DFT results

[HISS] one added water molecule (whole or as two hydroxyls) in amorphous InGaZnO4 of low density (5.53 g/cm³) (remark: a learned potential made the glass; not checked against measurements, and a related check on crystals missed): standard deviation over sites beside voids of the energy as two hydroxyls less that as the whole molecule = 0.35 eV